rVV10 predicts that CrCuSi2Te6 (space group R3) has a net magnetization of 0.2 μB per atom. PET-OMAD-S+D3(BJ) (machine-learned potential) gives Be2Hg2STe3 (space group Pmm2) (under biaxial strain of -3% in the (001) plane) an energy relative to the unstrained structure of 9.156 meV atom⁻¹ and a mean in-plane stress (negative in compression) of -2.034 GPa.